Computed values

Zn2Rh4Sr3, (001)-oriented film, about 8 Å thick, orientation given in the ordered crystal's axes, with palladium in place of the outermost rhodium / DFT-PBEsol / work function 2.94 eV
(1 0 1) Zn4CuSc5 surface (P4/mmm, No. 123), 9.6-Å-thick slab / optPBE-vdW / work function 3.73 eV
(1 0 0) Pd7ScGe2 surface (I4/mmm, No. 139), 6.0-Å-thick slab / DFT (r2SCAN) / work function 4.54 eV
(10-10) ZnMg5 surface (R32, No. 155), 4.6-Å-thick slab / DFT (r2SCAN) / work function 3.56 eV
Cr2Rh2C (R-3m), (10-11) surface, 7.0 Å film / DFT (r2SCAN) (remark: doubtful) / work function 4.50 eV
(1 0 1) WGe2 surface (I4/mmm, No. 139), 12.3-Å-thick slab / DFT-PBEsol / work function 4.84 eV
VHfS2Se2, chromium on the vanadium site (Cr(V)) in a sheet, site fraction 1/6 / DFT (r2SCAN) / work function 6.05 eV
(1 0 0) HfB surface (Cmcm, No. 63), 10.5-Å-thick slab / DFT (r2SCAN) / work function 3.78 eV
(11-20) GaZnBa surface (P63/mmc, No. 194), 8.7-Å-thick slab / hybrid DFT (HSE06) / work function 2.84 eV
GdPdIn (P-62m), (10-10) surface, 19.7 Å film / DFT-PBEsol / work function 3.27 eV
(1 1 0) ordered Hf0.5Zr1.5Pd surface (P4mm, No. 99), 7.0-Å-thick slab / DFT (r2SCAN) / work function 3.77 eV
(1 1 0) LaO surface (I-43m, No. 217), 10.5-Å-thick slab / DFT (r2SCAN) / work function 2.34 eV
NiSn2F6, chromium on the nickel site (Cr(Ni)) in a sheet, site fraction 1/4 / LDA+U / work function 4.47 eV
(0 1 0) Cu4Ag5 surface (Fmmm, No. 69), 6.1-Å-thick slab / hybrid DFT (HSE06) / work function 4.25 eV
RhPt2 (I41/amd), (001) surface, 11.6 Å film / r2SCAN+rVV10 / work function 5.56 eV
AuPtFe2, (110)-oriented film, ~8 Å thick, outermost Au replaced by Li / DFT (r2SCAN) / work function 4.06 eV
(10-10) Sn2Al3PtCa3 surface (P-62m, No. 189), 12.5-Å-thick slab / DFT-PBEsol / work function 3.32 eV
(1 1 0) ZnSc2N surface (Cmcm, No. 63), 9.3-Å-thick slab / DFT (r2SCAN) / work function 2.72 eV
Ti5Ga3 (I4/mcm), (101) surface, 8.9 Å film / DFT (r2SCAN) / work function 3.99 eV
(0 1 0) Bi5InMg6 surface (P-1, No. 2), 13.1-Å-thick slab / BEEF-vdW / work function 4.25 eV
FeCo4 (R-3m), (0001) surface, 4.0 Å film / DFT-PBEsol / work function 4.64 eV
(1 0 0) Pt2BaAs2 surface (I4/mmm, No. 139), 8.9-Å-thick slab / r2SCAN+SOC / work function 3.95 eV
(11-20) Pt3Sc2Mg2 surface (R-3m, No. 166), 9.1-Å-thick slab / hybrid DFT (HSE06) / work function 3.75 eV
(10-10) Al6Cu3Sr2 surface (P-62m, No. 189), 6.7-Å-thick slab / DFT-PBEsol / work function 3.33 eV